Calculated properties

ωB97X run on Ba2PbBr3I3 [#174] (remark: doubtful: it includes the strain energy of another functional's geometry) finished: energy relative to the P-62m order = 54.81 meV/atom